First-principles data

DFT (r2SCAN) gives AlZnBaF₇ (P2₁/c, monoclinic) a bulk modulus of 71 GPa.
DFT (r2SCAN) predicts that Zn₅PdZr₆ (Immm, orthorhombic) has a nearest neighbours (Zr–Zn) of 2.87 Å and a nearest neighbours (Zr–Pd) of 2.89 Å.
r²SCAN+U predicts that FePO₄F (C2/c, monoclinic) has an electrons per atom (filled shells, Fe 3d) of 5.5, a band centre from the Fermi level (filled shells, Fe 3d) of -5.67 eV, an electrons per atom (filled shells, P 3p) of 1.0, a band centre from the Fermi level (filled shells, P 3p) of -4.80 eV, an electrons per atom (filled shells, O 2p) of 4.9 and a band centre from the Fermi level (filled shells, O 2p) of -2.76 eV.
DFT (r2SCAN) predicts that MnCuGaAl (Pmmm) has a field gradient Vzz (Al) of 1.44 ×10²¹ V/m², a field gradient's asymmetry (Al) of 0.65, a quadrupole coupling size (Al) of 5.12 MHz and a highest NQR line (Al) of 1.44 MHz.
DFT (r2SCAN) predicts that Al₃Zn₂Au₈ (Cmmm, orthorhombic) has a mean interband ε2 from 800 to 2500 nm of 58.
DFT (r2SCAN) gives orthorhombic palladium monogermanide a resistivity times mean free path along worst axis of 19.6 ×10⁻¹⁶ Ω m².
DFT (r2SCAN) predicts that W₂CuSmO₈ (P1̄, triclinic) (remark: 4f levels left out) has a gap slope with pressure of 4.2 meV/GPa, a calculated gap slope with log volume of -0.41 eV and a hydrostatic bulk modulus of 95.5 GPa.
DFT (r2SCAN) predicts that BiTaP₄O₁₄ (P2₁/c, monoclinic) has a quadrupole coupling size (Ta) of 1342 MHz and a highest NQR line (Ta) of 287 MHz.
DFT (r2SCAN) predicts that Ir₂MgBa₃O₉ (P3̄m1, trigonal) has an elastic constant (C11) of 265 GPa, an elastic constant (C12) of 95.3 GPa, an elastic constant (C13) of 89.1 GPa, an elastic constant (C33) of 272 GPa, an elastic constant (C44) of 78.3 GPa and an elastic constant (C14) of 8.8 GPa.
r²SCAN+rVV10 predicts that C16H16O2S (P-1) has an elastic constant (C44) of 10.7 GPa, an elastic constant (C55) of 5.3 GPa, an elastic constant (C66) of 7.5 GPa, an elastic constant (C14) of -0.7 GPa, an elastic constant (C15) of -1.1 GPa and an elastic constant (C16) of -3.1 GPa.
DFT (r2SCAN) predicts that Y2Rh5GeB2 (P4/mbm) has a mean interband ε2 from 800 to 2500 nm of 34.
DFT (r2SCAN) predicts that Mo₂W₃Ta₃ (Immm, orthorhombic) has a states at the Fermi level per eV per atom of its element (Ta 5d) of 0.31, a states at the Fermi level per eV per atom of its element (W 5d) of 0.41 and a states at the Fermi level per eV per atom of its element (Mo 4d) of 0.35.